{"compound": "amorphous form of InGaZnO4", "system": "In atom (bonded to 6 O at 2.11 to 2.33 Å), defect-free, quenched sample 4", "method": "LAK on r2SCAN geometries", "remark": "such values missed their lab check, which had only other elements; a learned potential made the glass", "nuclear quadrupole interaction constant C_Q(¹¹⁵In) [MHz]": -151}
{"compound": "a-In-Zn-O (cation ratio In:Zn = 1:3)", "system": "In atom (bonded to 6 O; 3.74 Å from the defect) at an O vacancy holding one H (charge -1; as H on metal; the missing O was bonded to 1 In and 3 Zn; nearest metals In at 1.4 Å, Zn at 1.8 Å, Zn at 2.1 Å, Zn at 2.7 Å and Zn at 3.3 Å)", "method": "LAK on r2SCAN geometries", "remark": "such values missed their lab check, which had only other elements; a learned potential made the glass; it may ionize in a larger cell; metals trap two of the electrons, and in HSE06 such forms are almost never as stable as charge +1", "nuclear quadrupole interaction constant C_Q(¹¹⁵In) [MHz]": 69}
{"compound": "amorphous 4:1:1 indium-gallium-zinc oxide", "system": "In atom (bonded to 6 O; 3.05 Å from the defect) at interstitial H (charge -1; as H on metal; nearest metals In at 1.8 Å, Zn at 2.1 Å, In at 2.6 Å, Zn at 2.8 Å and In at 3.0 Å)", "method": "r²SCAN", "remark": "such values missed their lab check, which had only other elements; a learned potential made the glass; usually not the lowest form at this charge", "nuclear quadrupole interaction constant C_Q(¹¹⁵In) [MHz]": -163, "η (EFG)": 0.70}
{"compound": "a-In-Ga-O (cation ratio In:Ga = 3:1)", "system": "In atom (bonded to 6 O; 3.22 Å from the defect) at interstitial H (charge -1; as a hydroxyl; nearest metals In at 2.5 Å, In at 2.5 Å, In at 2.8 Å, In at 3.0 Å and In at 3.1 Å)", "method": "HSE06 on r2SCAN geometries", "remark": "such values missed their lab check, which had only other elements; a learned potential made the glass; it may ionize in a larger cell; metals trap two of the electrons, and in HSE06 such forms are almost never as stable as charge +1; includes a lasting rearrangement of the glass", "nuclear quadrupole interaction constant C_Q(¹¹⁵In) [MHz]": 285}
{"compound": "amorphous In2O3", "system": "In atom (bonded to 4 O; to 5 O without the defect; 2.62 Å from the defect) at an O vacancy (charge +2; the missing O was bonded to 3 In; nearest metals In at 2.4 Å, In at 2.6 Å, In at 2.8 Å, In at 3.8 Å and In at 3.9 Å)", "method": "r²SCAN", "remark": "such values missed their lab check, which had only other elements; a learned potential made the glass", "nuclear quadrupole interaction constant C_Q(¹¹⁵In) [MHz]": 252, "η (EFG)": 0.26}
{"compound": "amorphous 3:1:1 indium-gallium-zinc oxide", "system": "In atom (bonded to 5 O at 2.03 to 2.56 Å), defect-free, quenched sample 2", "method": "HSE06 on r2SCAN geometries", "remark": "such values missed their lab check, which had only other elements; a learned potential made the glass", "nuclear quadrupole interaction constant C_Q(¹¹⁵In) [MHz]": -286}
{"compound": "amorphous In-Ga-Zn oxide (In:Ga:Zn = 2:1:1)", "system": "In atom (bonded to 6 O; 2.61 Å from the defect) at interstitial H (charge +1; as a hydroxyl; nearest metals Zn at 2.2 Å, Ga at 2.4 Å, Zn at 2.4 Å, In at 2.6 Å and In at 2.8 Å)", "method": "HSE06 on r2SCAN geometries", "remark": "such values missed their lab check, which had only other elements; a learned potential made the glass", "nuclear quadrupole interaction constant C_Q(¹¹⁵In) [MHz]": 102}
{"compound": "amorphous 1:3:2 indium-gallium-zinc oxide", "system": "In atom (bonded to 6 O; to 5 O without the defect; 3.59 Å from the defect) at an O vacancy (charge +2; the missing O was bonded to 2 In, 1 Ga and 1 Zn; nearest metals In at 2.1 Å, Ga at 2.2 Å, Zn at 2.5 Å, Zn at 3.6 Å and In at 3.6 Å)", "method": "r²SCAN", "remark": "such values missed their lab check, which had only other elements; a learned potential made the glass", "nuclear quadrupole interaction constant C_Q(¹¹⁵In) [MHz]": -305, "η (EFG)": 0.50}
{"compound": "amorphous In-Ga-Zn oxide (In:Ga:Zn = 3:1:2)", "system": "In atom (bonded to 6 O; to 5 O without the defect; 2.59 Å from the defect) at interstitial H (charge -1; as a hydroxyl; nearest metals In at 2.6 Å, In at 2.6 Å, Ga at 2.7 Å, Zn at 2.8 Å and In at 3.1 Å)", "method": "r²SCAN", "remark": "such values missed their lab check, which had only other elements; a learned potential made the glass; it may ionize in a larger cell; metals trap two of the electrons, and in HSE06 such forms are almost never as stable as charge +1", "nuclear quadrupole interaction constant C_Q(¹¹⁵In) [MHz]": 127, "η (EFG)": 0.57}
{"compound": "amorphous 1:1:2 indium-gallium-zinc oxide", "system": "In atom (bonded to 5 O at 2.05 to 2.26 Å), defect-free, quenched sample 2", "method": "r2SCAN with semicore states", "remark": "such values missed their lab check, which had only other elements; a learned potential made the glass", "nuclear quadrupole interaction constant C_Q(¹¹⁵In) [MHz]": 121}
{"compound": "amorphous In-Ga-Zn oxide (In:Ga:Zn = 5:1:3)", "system": "In atom (bonded to 6 O at 2.08 to 2.43 Å), defect-free, quenched sample 2", "method": "LAK on r2SCAN geometries", "remark": "such values missed their lab check, which had only other elements; a learned potential made the glass", "nuclear quadrupole interaction constant C_Q(¹¹⁵In) [MHz]": -252}
{"compound": "a-In-Ga-O (cation ratio In:Ga = 1:1)", "system": "In atom (bonded to 6 O; to 5 O without the defect; 3.60 Å from the defect) at interstitial H (charge -1; as H on metal; nearest metals Ga at 1.7 Å, In at 2.0 Å, In at 2.7 Å, Ga at 3.0 Å and In at 3.6 Å)", "method": "r²SCAN", "remark": "such values missed their lab check, which had only other elements; a learned potential made the glass; usually not the lowest form at this charge", "nuclear quadrupole interaction constant C_Q(¹¹⁵In) [MHz]": 221, "η (EFG)": 0.83}
{"compound": "amorphous 2:2:1 indium-gallium-zinc oxide", "system": "In atom (bonded to 5 O at 2.05 to 2.30 Å), defect-free, quenched sample 5", "method": "r²SCAN", "remark": "such values missed their lab check, which had only other elements; a learned potential made the glass", "nuclear quadrupole interaction constant C_Q(¹¹⁵In) [MHz]": -167, "η (EFG)": 0.88}
{"compound": "a-In-Zn-O (cation ratio In:Zn = 2:1)", "system": "In atom (bonded to 5 O; 2.97 Å from the defect) at interstitial H (charge -1; as H on metal; nearest metals In at 1.9 Å, In at 1.9 Å, In at 3.0 Å, In at 3.1 Å and In at 3.4 Å)", "method": "r²SCAN", "remark": "such values missed their lab check, which had only other elements; a learned potential made the glass; the structure isn't a minimum in HSE06; usually not the lowest form at this charge; the sign means little, as η is near 1", "nuclear quadrupole interaction constant C_Q(¹¹⁵In) [MHz]": -142, "η (EFG)": 0.92}
{"compound": "amorphous 10:1:1 indium-gallium-zinc oxide", "system": "In atom (bonded to 6 O; 3.62 Å from the defect) at interstitial H (charge -1; as H on metal; nearest metals In at 1.8 Å, In at 2.0 Å, Ga at 3.2 Å, In at 3.3 Å and Zn at 3.5 Å)", "method": "r²SCAN", "remark": "such values missed their lab check, which had only other elements; a learned potential made the glass; usually not the lowest form at this charge", "nuclear quadrupole interaction constant C_Q(¹¹⁵In) [MHz]": 194, "η (EFG)": 0.42}
{"compound": "a-In-Zn-O (cation ratio In:Zn = 1:1)", "system": "In atom (bonded to 6 O; 3.93 Å from the defect) at interstitial H (charge -1; as H on metal; nearest metals Zn at 1.7 Å, In at 1.8 Å, Zn at 2.5 Å, In at 2.8 Å and Zn at 3.3 Å)", "method": "r²SCAN", "remark": "such values missed their lab check, which had only other elements; a learned potential made the glass; usually not the lowest form at this charge", "nuclear quadrupole interaction constant C_Q(¹¹⁵In) [MHz]": 174, "η (EFG)": 0.54}